Simulation summary

r2SCAN run on GeSi5N8 (F-43m) finished: lowest optical-branch frequency at the BZ center (negative for an imaginary mode) = 294.7 1/cm, lattice thermal conductivity at 300 K, averaged over x, y and z = 82.00 W/(m K), isotropic average of the lattice thermal conductivity tensor at 300 K in the absence of isotopic disorder = 87.49 W/(m K)
r2SCAN run on Y2LaNi (P4mm) finished: atomic volume = 27.8 Å3/atom
PBEsol run on Ta2TiFe3Co3Si3 (Imm2) finished: atomic volume = 11.9 Å3/atom
PBEsol+DMFT run on monoclinic CoNiCu₁₀ (#12) finished: largest persistent d-electron local moment in the paramagnet = 1.243 Bohr magnetons, maximum short-time (τ = 0) d-shell moment = 1.683 Bohr magnetons, QP mass enhancement = 2.685
SG4 run on cubic NbPt₂ (#227), on the lattice of NbCo2 (remark: without LO-TO splitting) finished: highest optical phonon frequency at Γ = 513 1/cm
PET-OMAD-S (machine-learned potential) run on trigonal BaSi2 (P-3m1), -0.75% biaxial strain in the (0001) plane finished: strain-induced change in total energy = 0.955 meV/atom, average of the two in-plane principal stresses (tension taken as positive) = -0.827 GPa
HISS run on tetragonal NbW₄ (#87) finished: computed Eg = 0.00 eV
PBEsol run on triclinic ZnIn₂S₂TeSe (#1) finished: E_form = -0.53 eV atom⁻¹